r2SCAN run on C5H6BiCl4N (Cc) (remark: signs depend on the cell's orientation) finished: second-harmonic coefficient (d33) = 1.17 pm/V, second-harmonic coefficient (d32) = -0.98 pm/V, second-harmonic coefficient (d13) = 0.53 pm/V, second-harmonic coefficient (d12) = 0.22 pm/V, second-harmonic coefficient (d31) = 0.07 pm/V, second-harmonic coefficient (d11) = 0.02 pm/V
r2SCAN run on BaCaMgSbAs (Cmc2₁, No. 36) (remark: signs depend on the cell's orientation) finished: second-harmonic coefficient (d31) = -15.7 pm/V, second-harmonic coefficient (d33) = -14.7 pm/V, second-harmonic coefficient (d32) = -0.69 pm/V
r2SCAN run on Ag₃TaSe₂S₂ (Cmm2, No. 35) (remark: signs depend on the cell's orientation) finished: second-harmonic coefficient (d33) = -5.14 pm/V, second-harmonic coefficient (d31) = 3.85 pm/V, second-harmonic coefficient (d32) = -2.46 pm/V
r2SCAN run on ZnAlPSe (R3m, No. 160) (remark: signs depend on the cell's orientation) finished: second-harmonic coefficient (d33) = 21.4 pm/V, second-harmonic coefficient (d22) = -15.0 pm/V, second-harmonic coefficient (d31) = -11.8 pm/V
r2SCAN run on Ca2ZnAsP (Cmc21) (remark: signs depend on the cell's orientation) finished: second-harmonic coefficient (d33) = -17.9 pm/V, second-harmonic coefficient (d31) = 5.35 pm/V, second-harmonic coefficient (d32) = -4.29 pm/V
r2SCAN run on AlSiP (R3m, No. 160) (remark: signs depend on the cell's orientation) finished: second-harmonic coefficient (d33) = -44.3 pm/V, second-harmonic coefficient (d31) = 4.92 pm/V, second-harmonic coefficient (d22) = -1.07 pm/V
r2SCAN run on V₂O₅ (Fdd2, No. 43) (remark: signs depend on the cell's orientation) finished: second-harmonic coefficient (d32) = 4.61 pm/V, second-harmonic coefficient (d33) = 3.57 pm/V, second-harmonic coefficient (d31) = 3.02 pm/V
r2SCAN run on ordered MgSe₀.₅S₀.₅ (P4̄m2, No. 115) (remark: signs depend on the cell's orientation) finished: second-harmonic coefficient (d31) = 2.29 pm/V
r2SCAN run on Pb₃GeO₅ (P2₁, No. 4) (remark: signs depend on the cell's orientation) finished: second-harmonic coefficient (d22) = -2.70 pm/V, second-harmonic coefficient (d14) = 1.07 pm/V, second-harmonic coefficient (d23) = 0.48 pm/V, second-harmonic coefficient (d16) = 0.11 pm/V
r2SCAN run on ordered Mg₀.₅Cd₀.₅S (P3m1, No. 156) (remark: signs depend on the cell's orientation) finished: second-harmonic coefficient (d33) = -5.11 pm/V, second-harmonic coefficient (d22) = -3.85 pm/V, second-harmonic coefficient (d31) = 2.13 pm/V
r2SCAN run on Ag3PS4 (Pmn21) (remark: signs depend on the cell's orientation) finished: second-harmonic coefficient (d33) = -17.2 pm/V, second-harmonic coefficient (d32) = 9.19 pm/V, second-harmonic coefficient (d31) = 5.71 pm/V
r2SCAN run on ordered Cd₀.₅Zn₀.₅SiAs₂ (I4̄, No. 82) (remark: signs depend on the cell's orientation) finished: second-harmonic coefficient (d14) = 115 pm/V, second-harmonic coefficient (d31) = -2.84 pm/V
r2SCAN run on Cu3PS4 (I-42m) (remark: signs depend on the cell's orientation) finished: second-harmonic coefficient (d14) = -22.7 pm/V
r2SCAN run on Zn2SeS (P-4m2) (remark: signs depend on the cell's orientation) finished: second-harmonic coefficient (d31) = 15.0 pm/V
r2SCAN run on CaTiSi2O7 (C2) (remark: signs depend on the cell's orientation) finished: second-harmonic coefficient (d14) = -3.81 pm/V, second-harmonic coefficient (d22) = -2.87 pm/V, second-harmonic coefficient (d23) = 2.24 pm/V, second-harmonic coefficient (d16) = 1.17 pm/V
r2SCAN run on ZnIn2Te3Se (P1) (remark: signs depend on the cell's orientation) finished: second-harmonic coefficient (d13) = 4.69 pm/V, second-harmonic coefficient (d16) = -3.44 pm/V, second-harmonic coefficient (d33) = 3.12 pm/V, second-harmonic coefficient (d22) = 0.57 pm/V
r2SCAN run on ordered Ba₀.₅Ca₀.₅TiO₃ (Amm2, No. 38) (remark: signs depend on the cell's orientation) finished: second-harmonic coefficient (d31) = 12.9 pm/V, second-harmonic coefficient (d32) = 12.4 pm/V, second-harmonic coefficient (d33) = -0.97 pm/V
r2SCAN run on ZnS (P6₃mc, No. 186) (remark: signs depend on the cell's orientation) finished: second-harmonic coefficient (d33) = 11.5 pm/V, second-harmonic coefficient (d31) = -5.60 pm/V
r2SCAN run on Ga₂Te₂Se (Cc, No. 9) (remark: signs depend on the cell's orientation) finished: second-harmonic coefficient (d33) = -131 pm/V, second-harmonic coefficient (d11) = -45.9 pm/V, second-harmonic coefficient (d31) = 39.5 pm/V, second-harmonic coefficient (d13) = -33.9 pm/V, second-harmonic coefficient (d32) = 14.4 pm/V, second-harmonic coefficient (d12) = -0.92 pm/V
r2SCAN run on wurtzite-derived Mg₂PN₃ (remark: signs depend on the cell's orientation) finished: second-harmonic coefficient (d32) = 1.30 pm/V, second-harmonic coefficient (d31) = 0.90 pm/V, second-harmonic coefficient (d33) = -0.25 pm/V
r2SCAN run on La₄Ga₆O₁₅ (Ima2, No. 46) (remark: signs depend on the cell's orientation) finished: second-harmonic coefficient (d33) = -0.62 pm/V, second-harmonic coefficient (d32) = 0.36 pm/V, second-harmonic coefficient (d31) = 0.15 pm/V
r2SCAN run on Ca₂MgAsP (Cmc2₁, No. 36) (remark: signs depend on the cell's orientation) finished: second-harmonic coefficient (d32) = -7.35 pm/V, second-harmonic coefficient (d31) = 2.64 pm/V, second-harmonic coefficient (d33) = -0.73 pm/V
r2SCAN run on SrBe₃O₄ (P6̄2c, No. 190) (remark: signs depend on the cell's orientation) finished: second-harmonic coefficient (d11) = 0.79 pm/V
r2SCAN run on Al₄SnO₇ (Pmn2₁, No. 31) (remark: signs depend on the cell's orientation) finished: second-harmonic coefficient (d33) = -0.61 pm/V, second-harmonic coefficient (d32) = 0.33 pm/V, second-harmonic coefficient (d31) = 0.12 pm/V